Relaxed structures from a DFT study of the reaction N-H* + B(OMe)3 → N-B(OMe)2* + MeOH (first ligand exchange) on β-Si3N4(0001) with 6.0 NH2 and 6.0 NH per nm²

They can include metastable forms, forms that only their symmetry keeps from distorting, and reference structures, such as a clean host or a free molecule. Many lattices were held, and may come from another functional. Learned potentials proposed many of the starting structures, and made any amorphous part.

A slab (1 B, 2 C, 50 H, 69 N, 2 O and 45 Si atoms), relaxed in r2SCAN+rVV10 with the first 60 atoms held:
169
Lattice="13.1581 0 0 -6.5791 11.3953 0 0 0 25" pbc="T T F"
H 10.907 0.976 6
H 6.859 1.361 6
H 1.971 1.461 6
H 4.328 4.775 6
H 0.28 5.159 6
H 8.55 5.26 6
H -2.251 8.573 6
H 6.859 8.958 6
H 1.971 9.058 6
H 4.546 1.866 6.36
H -0.657 2.727 6.36
H 9.269 3.005 6.359
H -2.033 5.664 6.36
H 5.922 6.525 6.36
H 2.689 6.803 6.359
H 4.546 9.463 6.36
H -0.657 10.323 6.36
H -3.89 10.602 6.359
N 8.772 0 7.197
Si 10.487 0.212 7.197
Si 7.731 1.379 7.197
Si 1.52 2.207 7.197
N -0.203 2.392 7.197
N 4.609 2.426 7.197
N 8.752 2.779 7.197
N 2.193 3.798 7.197
Si 3.908 4.011 7.197
Si 1.152 5.177 7.197
Si 8.099 6.006 7.197
N -1.97 6.225 7.197
N 6.376 6.191 7.197
N 2.173 6.577 7.197
N -4.386 7.597 7.197
Si -2.672 7.809 7.197
Si 7.731 8.975 7.197
Si 1.52 9.804 7.197
N -0.203 9.989 7.197
N 4.609 10.023 7.197
N -4.406 10.375 7.197
N 4.386 0 8.649
N 10.985 1.02 8.649
N 1.97 1.372 8.649
N 6.783 1.406 8.649
Si 5.059 1.591 8.649
Si -1.152 2.42 8.649
Si 9.251 3.586 8.649
N -2.193 3.799 8.649
N 4.406 4.818 8.649
N 0.203 5.205 8.649
N 8.549 5.171 8.649
Si -1.52 5.389 8.649
Si 5.427 6.218 8.649
Si 2.672 7.384 8.649
N 4.386 7.597 8.649
N -2.173 8.617 8.649
N 1.97 8.969 8.649
N 6.782 9.003 8.649
Si 5.059 9.188 8.649
Si -1.152 10.017 8.649
Si -3.908 11.183 8.649
Si 10.491 0.2 10.099
Si 7.739 1.389 10.1
Si 1.506 2.208 10.101
N -0.218 2.394 10.094
N 4.614 2.413 10.093
N 8.761 2.791 10.094
N 2.192 3.799 10.133
Si 3.913 3.998 10.1
Si 1.158 5.189 10.102
Si 8.086 6.007 10.101
N -1.961 6.211 10.095
N 6.36 6.19 10.094
N 2.183 6.59 10.096
N -4.386 7.597 10.131
Si -2.664 7.797 10.102
Si 7.739 8.987 10.101
Si 1.505 9.802 10.104
N -0.219 9.986 10.095
N 4.616 10.009 10.095
N -4.4 10.39 10.094
N 2.192 11.392 10.123
N 10.992 1.003 11.549
N 6.792 1.424 11.548
N 4.383 0 11.642
N 1.951 1.376 11.556
Si 5.077 1.585 11.553
Si -1.163 2.407 11.555
Si 9.245 3.601 11.556
N -2.193 3.797 11.647
N 4.41 4.801 11.555
N 0.217 5.224 11.558
N 8.533 5.176 11.554
Si -1.505 5.385 11.557
Si 5.418 6.205 11.555
Si 2.668 7.398 11.557
N -2.169 8.6 11.556
N 1.945 8.967 11.566
N 6.795 9.015 11.555
Si 5.076 9.184 11.554
Si -1.166 10.006 11.554
Si -3.913 11.199 11.556
N 4.387 7.596 11.652
N -0.16 2.411 12.939
N 4.571 2.448 12.937
N 8.742 2.735 12.938
N 6.423 6.219 12.937
N -2.019 6.25 12.937
N -0.166 10.023 12.937
N 4.564 10.057 12.933
N -4.406 10.322 12.938
Si 10.47 0.235 13.011
Si 7.717 1.369 13.014
Si 1.534 2.205 13.021
Si 3.9 4.013 13.012
Si 1.144 5.155 13.02
Si 8.118 6.006 13.018
N 2.191 6.515 12.95
Si -2.681 7.824 13.02
Si 7.724 8.96 13.017
Si 1.528 9.831 13.016
N 8.769 0.01 13.123
N 2.194 3.795 13.183
N -4.387 7.597 13.184
H 4.173 1.813 13.63
H 9.497 2.679 13.624
H -0.508 3.08 13.627
H -2.44 5.617 13.619
H 2.989 6.39 13.58
H 6.086 6.903 13.616
H 4.201 9.424 13.642
H -3.645 10.273 13.619
H -0.504 10.71 13.614
H 1.931 7.97 14.315
N 10.875 1.123 14.432
N 6.747 1.255 14.429
N 2.1 1.377 14.429
N 4.347 4.922 14.418
N 0.135 5.082 14.418
N 8.678 5.176 14.425
N -2.237 8.726 14.425
N 6.717 8.893 14.426
H 5.335 5.119 14.524
H -1.256 8.94 14.547
N 1.996 8.977 14.454
H 1.787 0.425 14.565
H 11.85 1.311 14.617
H 8.374 4.22 14.555
H -0.534 5.826 14.562
H 6.084 9.669 14.568
H 6.109 1.998 14.667
H 10.386 0.774 15.249
H 7.23 0.86 15.228
H 2.03 1.914 15.284
H 3.953 4.557 15.277
H 0.605 4.824 15.275
H 8.615 5.709 15.282
H -2.653 8.394 15.286
H 7.222 8.677 15.276
B 2.172 9.42 15.79
H 3.481 7.007 15.942
H 1.733 6.74 16.129
O 2.097 10.764 16.111
C 2.621 7.185 16.596
O 2.434 8.569 16.839
H 8.893 0.859 17.479
C 2.291 11.162 17.463
H 2.795 6.7 17.558
H 3.23 10.772 17.865
H 1.474 10.809 18.099
